adlayer of CN on the Al-terminated (100) surface of NiAl, 1.0 nm² cell
functional: optB88-vdW//rev-vdW-DF2
remark: not checked against measurements; the surface itself rearranges; at best metastable in rev-vdW-DF2
average formation energy per adsorbate at a coverage of 10.0 nm⁻², relative to gas-phase CH₄, NH₃ and H₂: 2.16 eV
average formation energy per adsorbate at a coverage of 12.1 nm⁻², relative to gas-phase CH₄, NH₃ and H₂: 2.48 eV

CN* on Al/Cu-terminated θ-CuAl₂(101), 1.41 nm² cell
functional: rev-vdW-DF2
remark: not checked against measurements; the surface itself rearranges; at best metastable in rev-vdW-DF2; may be far too high, as forms that rebuild the surface were set aside
average formation energy per adsorbate at a coverage of 7.8 nm⁻², relative to gas-phase CH₄, NH₃ and H₂: 2.47 eV
average formation energy per adsorbate at a coverage of 8.5 nm⁻², relative to gas-phase CH₄, NH₃ and H₂: 2.56 eV

adlayer of CH₃O on the Al-terminated (101̄1) surface of Ni₂Al₃, 1.21 nm² cell
functional: optB88-vdW//rev-vdW-DF2
remark: not checked against measurements; the surface itself rearranges; at best metastable in rev-vdW-DF2; the program warned about an electronic state; may be far too high, as forms that rebuild the surface were set aside
average formation energy per adsorbate at a coverage of 12.4 nm⁻², relative to gas-phase CH₄, H₂O and H₂: 0.02 eV

adlayer of CuCp on Al/Cu-terminated η2-CuAl(001) (axes b < c < a), 1.48 nm² cell
functional: RPBE//rev-vdW-DF2
remark: not checked against measurements
average formation energy per adsorbate with respect to solid Cu, CH₄ gas and H₂ gas, 0.7 adsorbates/nm²: 6.41 eV
average formation energy per adsorbate with respect to solid Cu, CH₄ gas and H₂ gas, 1.4 adsorbates/nm²: 6.51 eV
average formation energy per adsorbate with respect to solid Cu, CH₄ gas and H₂ gas, 2.0 adsorbates/nm²: 6.47 eV
average formation energy per adsorbate with respect to solid Cu, CH₄ gas and H₂ gas, 2.7 adsorbates/nm²: 6.59 eV
average formation energy per adsorbate with respect to solid Cu, CH₄ gas and H₂ gas, 3.4 adsorbates/nm²: 6.85 eV
average formation energy per adsorbate with respect to solid Cu, CH₄ gas and H₂ gas, 4.1 adsorbates/nm²: 7.04 eV

an adlayer of atomic B on Ir(100), 1.19 nm² cell
functional: RPBE//rev-vdW-DF2
ΔE_f per adsorbate at 0.8 nm^-2 vs. BH₃(g) and H₂(g), mean: -2.20 eV
ΔE_f per adsorbate at 2.5 nm^-2 vs. BH₃(g) and H₂(g), mean: -2.19 eV
ΔE_f per adsorbate at 5.0 nm^-2 vs. BH₃(g) and H₂(g), mean: -2.18 eV
ΔE_f per adsorbate at 7.6 nm^-2 vs. BH₃(g) and H₂(g), mean: -2.05 eV

an adlayer of MeCp on Rh(100), 1.82 nm² cell
functional: RPBE//rev-vdW-DF2
remark: not checked against measurements
ΔE_f per adsorbate at 0.6 nm^-2 vs. CH₄(g) and H₂(g), mean: 5.87 eV
ΔE_f per adsorbate at 1.1 nm^-2 vs. CH₄(g) and H₂(g), mean: 5.93 eV
ΔE_f per adsorbate at 1.7 nm^-2 vs. CH₄(g) and H₂(g), mean: 6.00 eV
ΔE_f per adsorbate at 2.2 nm^-2 vs. CH₄(g) and H₂(g), mean: 6.06 eV
ΔE_f per adsorbate at 2.8 nm^-2 vs. CH₄(g) and H₂(g), mean: 6.31 eV